{"compound": "La4AuBr5", "space_group": "C2/m", "system": "Te substituting for Br (site 2 of 3), 1 in 15", "method": "HSE06 hybrid DFT", "remark": "doubtful: it includes the strain energy of another functional's geometry", "substitutional energy [eV]": 0.21}
{"compound": "rhombohedral VMo6", "space_group": "R-3m", "system": "neutral vanadium-on-molybdenum antisite defect (next to 8 Mo), supercell size: 28 atoms, chemical potential limit: Mo-rich", "method": "HSE06 hybrid DFT", "remark": "doubtful: it includes the strain energy of another functional's geometry", "E_form [eV]": 0.15}
{"compound": "tetragonal ScAg8 (110)", "space_group": "I4/mmm", "system": "t_film = 12.2 Å", "method": "PET-OMat-S (machine-learned potential)", "E_surf [J/m^2]": 0.75}
{"compound": "tetragonal Cu3SiTe4", "space_group": "I-42m", "system": "neutral silicon vacancy (V(Si)), simulation box of 32 atoms", "method": "HSE06 hybrid DFT", "average DOS within approximately ±0.4 eV of the Fermi level [states/eV per atom]": 0.448}
{"compound": "monoclinic Sr3Ag3Zn8", "space_group": "C2/m", "system": "gallium replacing zinc (Ga(Zn)) (5-fold site), substitution level 1/16", "method": "SevenNet-0 (machine-learned potential)", "substitutional energy [eV]": -0.36}
{"compound": "tetragonal Ni6SiS2", "space_group": "I4mm", "system": "neutral nickel-on-silicon antisite defect (Ni(Si)), 36-atom host supercell, chemical potentials taken from the elemental phases", "method": "r2SCAN+rVV10", "remark": "doubtful: it includes the strain energy of another functional's geometry", "E_form [eV]": 2.13}
{"compound": "trigonal ordered MoS0.5Te1.5", "space_group": "P3m1", "system": "neutral tellurium vacancy (V(Te)) (site 2 of 3), simulation box of 24 atoms", "method": "GW (G₀W₀@r2SCAN)", "calculated largest gap near EF [eV]": 0.570, "calculated electronic gap between occupied and empty levels [eV]": 0.570}
{"compound": "hexagonal Pt3In2", "space_group": "P63/mmc", "system": "germanium replacing platinum (Ge(Pt)), substitution level 1/24", "method": "r2SCAN+D3(BJ)", "average DOS within approximately ±0.4 eV of the Fermi level [states/eV per atom]": 0.265}
{"compound": "tetragonal TaIr2Ga (100)", "space_group": "I4/mmm", "system": "t_film = 6.0 Å", "method": "DFT-LDA", "vacuum work function [eV]": 5.04}
{"compound": "CaCoNi2Ga4", "space_group": "R-3m", "system": "(11-20) surface, 6.0 Å film", "method": "HSE06 hybrid DFT", "average DOS within approximately ±0.2 eV of the Fermi level [states/eV per atom]": 0.425}
{"compound": "Mg2Ag2In", "space_group": "P4/mbm", "method": "BLYP", "remark": "doubtful", "average DOS within approximately ±0.2 eV of the Fermi level [states/eV per atom]": 0.237}
{"compound": "tetragonal MgLaRhGe2 (100)", "space_group": "I-4m2", "system": "t_film = 12.5 Å", "method": "DFT (PBEsol)", "calculated E_gap [eV]": 0.00}